crystal	symmetry	method	ρλ product along the least favorable axis [×10⁻¹⁶ Ω m²]
GaIn4Ca5	P4/mmm	r²SCAN	14.8